the junction between Sr₀.₅Pb₀.₅SnO₃ and La₀.₅Y₀.₅ScO₃ grown on KTaO₃(001) was studied in a dielectric-dependent hybrid with spin–orbit coupling, where its ΔE_v (first layer relative to the second layer) equals 0.524 eV, its theoretical energy gap of the first layer equals 3.373 eV and its theoretical energy gap of the second layer equals 6.321 eV.